DFT results

According to r2SCAN, LaNiH4 in Cmcm has a formation enthalpy of -0.55 eV/atom.